According to hybrid DFT (HSE06), Pt2Se3 (R-3m) has a calculated band gap of 0.0 eV.